CaK$_{2}$Br$_{4}$ in Pbam was studied in r2SCAN+rVV10, where its E$_{f}$ equals -2.14 eV/atom.
α-VAgO$_{3}$ was studied in r2SCAN+rVV10, where its E$_{f}$ equals -1.86 eV/atom.
Within r²SCAN, In$_{10}$MgSe$_{10}$S$_{6}$ in Cm is found to have a volume per atom of 25.8 Å3/atom.
The In$_{Ge}$ defect in ordered Ge$_{2.5}$Si$_{0.5}$As$_{2}$ in C2/m was studied in r2SCAN, against HSE06's band edges, where its donor depth below E$_{c}$ equals 1.69 eV, its ionisation energy of the In acceptor (E$_{A}$ − E$_{VBM}$) equals 0.59 eV and its deepest defect level measured from the nearest band edge equals 0.59 eV.
SnIn$_{10}$CdTe$_{12}$Se$_{6}$ in P1 was studied in r2SCAN+rVV10, where its shear modulus equals 9 GPa and its Young's modulus E equals 24 GPa.
Within r²SCAN, Pt$_{7}$WTi$_{5}$Ge$_{5}$Sb$_{2}$ in P1 is found to have an E$_{f}$ of -0.73 eV/atom.
Ti4Al2Bi in P4/nmm was studied in r²SCAN, where its volume per atom equals 17.9 Å3/atom.
Pd$_{2}$Zr$_{2}$Hf (001) in P4/nmm (sites: 1) was studied in RPA, on RPBE's structures, where its RPA adsorption energy of H equals -0.11 eV.
Mn$_{8}$Ca$_{3}$SrO$_{16}$ in Pm was studied in r2SCAN+U, where its largest atom-resolved magnetic moment equals 3.32 Bohr magnetons, its J$_{s}$ equals 0.00 T and its energy of the lowest non-ferromagnetic order relative to the ferromagnetic state equals -33 meV per magnetic atom.
Within r2SCAN+rVV10, WNa$_{5}$SbSe$_{8}$ in Fdd2 is found to have a shear modulus of 8 GPa and a Young's modulus E of 22 GPa.
Sc$_{5}$SiSe$_{4}$ in I4/m was studied in r2SCAN+rVV10, where its mass density equals 4.66 g/cc, its signed distance to the hull of all other phases (positive above) equals 4 meV per atom, its atomisation energy per atom equals 5.36 eV/atom and its N(E$_{F}$) equals 0.47 per eV per atom.
Al$_{6}$As$_{4}$S$_{3}$ in Cmc2$_{1}$ was studied in r2SCAN+rVV10, where its mass density equals 3.13 g/cc, its signed distance to the hull of all other phases (positive above) equals 29 meV per atom and its atomisation energy per atom equals 4.21 eV/atom.